The (001) surface of Na3CuO2 [Ibam] was studied in DFT (r2SCAN), where its surface energy σ equals 0.6 J m⁻².